CsTl3Cl4 [I4mm] / r2SCAN+rVV10 / energy above competing phases 20 meV/atom
GaGe14VO32 [Cm] / r2SCAN+rVV10 / energy above competing phases 18 meV/atom
CaLa3AlSi5 [Amm2] / DFT-r2SCAN / energy above competing phases 16 meV/atom / cohesive energy 4.79 eV/atom
LaIrZnGeSb [P4/nmm] / DFT-r2SCAN / energy above competing phases 64 meV/atom / states at Fermi level 0.33 per eV per atom